Calculated properties

We ran DFT-PBEsol on the (010) facet of Ga2IrO6 (space group Pnnm, orthorhombic) (d_slab = 10.3 Å) and found that its calculated E_gap is 0.00 eV. We ran PET-MAD-S 1.6 (machine-learned potential) on neutral carbon on the nitrogen site in Nb2CN (space group P-6m2, hexagonal) (relative to the pure elements, supercell of 32 atoms) and found that its formation energy is 1.55 eV. When the (001) facet of PuTe2 (space group P4/nmm, tetragonal) (d_slab = 8.7 Å) is calculated with DFT-r2SCAN (remark: doubtful: it includes the strain energy of another functional's geometry), the surface energy is 0.32 J/m². We ran WC on the (100) facet of BiSn2Ga2 (space group I4/mmm, tetragonal) (d_slab = 7.7 Å) (remark: doubtful: it includes the strain energy of another functional's geometry) and found that its surface energy is 0.51 J/m².